DFT results

compound, case, theory, remark, energy relative to the wurtzite film [meV per formula unit]
"Zn/Zr co-substituted GaN in the layered hexagonal phase, kept flat, with cation-site fractions of 8.33% and 8.33%, respectively", "pinned to the wurtzite polymorph's (0001) surface mesh, biaxial in-plane strain of +2%, cation disorder from a single Ga40Zn4Zr4N48 SQS", DFT (r2SCAN), not checked against measurements, 358.3